Calculations on intermetallic BaPd$_{2}$Zn$_{2}$ (I4/mmm, tetragonal) with r2SCAN yield an unscreened Drude plasma energy of 4.64 eV, a lowest unscreened intraband plasma energy over electric-field directions of 3.48 eV, an energy of the lowest-lying plasmon of 9.59 eV, a Q$_{LSP}$ (−ε′/ε″) at 633 nm of 0.14, a solar-weighted absorptance of an optically thick sample of 40 % and a visible transmittance T$_{vis}$ at a film thickness of 10 nm of 29 %.
Calculations on intermetallic Hf$_{6}$RhIr$_{5}$ (C2/m, monoclinic) with r2SCAN yield a calculated E$_{gap}$ of 0.00 eV.
With HSE06, we obtain for Tl$_{2}$ReI$_{2}$Br$_{4}$ (C2/m, monoclinic) a calculated E$_{gap}$ of 2.20 eV.
Calculations on InGe$_{6}$Se$_{8}$ (R$\bar{3}$, rhombohedral) with r2SCAN+rVV10 yield an average partial charge on indium by Bader partitioning of 1.22 e, an average partial charge on germanium by Bader partitioning of 0.65 e and an average partial charge on selenium by Bader partitioning of -0.64 e.
With r2SCAN, we obtain for intermetallic Ga$_{4}$Sn (C2/m, monoclinic) a stiffness coefficient c$_{11}$ of 83.5 GPa, a stiffness coefficient c$_{12}$ of 48.7 GPa, a stiffness coefficient c$_{13}$ of 43.7 GPa, a stiffness coefficient c$_{22}$ of 74.9 GPa, a stiffness coefficient c$_{23}$ of 43.4 GPa and a stiffness coefficient c$_{33}$ of 60.2 GPa.
Calculations on Cs4IBr3 (Cmmm) with r2SCAN+rVV10 yield an enthalpy of formation of -1.95 eV atom⁻¹.
Calculations on intermetallic Ca$_{5}$Mg (P4/mmm, tetragonal) with r2SCAN yield an unscreened Drude plasma energy of 4.03 eV, a lowest unscreened intraband plasma energy over electric-field directions of 3.95 eV, an energy of the lowest-lying plasmon of 4.19 eV, a width of the transparency window above the plasmon of 0.00 eV, a Q$_{LSP}$ (−ε′/ε″) at 633 nm of 2.1 and a solar-weighted absorptance of an optically thick sample of 24 %.
Calculations on manganese tantalum sulfide (MnTa$_{3}$S$_{8}$) (P6$_{3}$mc, hexagonal) with r2SCAN yield a total magnetic moment per atom of 0.37 Bohr magnetons per atom.
Calculations on Y6AgGa2 (Immm) with r2SCAN yield a mean atoms-in-molecules (AIM) basin volume for Y of 22.6 Å³, a mean atoms-in-molecules (AIM) basin volume for Ag of 43.8 Å³ and a mean atoms-in-molecules (AIM) basin volume for Ga of 32.2 Å³.
Calculations on C2H8I2N4S2 (C2/c) with r2SCAN+rVV10 yield a 2p-projected electron count per C site in the occupied bands of 1.9, a carbon 2p band centre (filled states only, valence band top at zero) of -6.65 eV, a 1s-projected electron count per H site in the occupied bands of 0.5, a hydrogen 1s band centre (filled states only, valence band top at zero) of -8.57 eV, a 2p-projected electron count per N site in the occupied bands of 4.0 and a nitrogen 2p band centre (filled states only, valence band top at zero) of -6.44 eV.
With r2SCAN+rVV10, we obtain for C$_{4}$HClN$_{2}$S$_{2}$ (P2$_{1}$/c, monoclinic) a calculated E$_{g}$ (direct) of 1.71 eV.
With r2SCAN+U shifted to the HSE06 gap, we obtain for cesium barium uranium oxide (CsBaUO$_{4}$) (I4mm, tetragonal) a refractive index n (λ → ∞) of 1.93, an optical permittivity ε$_{opt}$ of 3.71, an index of refraction at 589 nm of 1.96, a long-wavelength birefringence of 0.094, an optical anisotropy Δn (589 nm) of 0.098 and an Abbe coefficient of 36.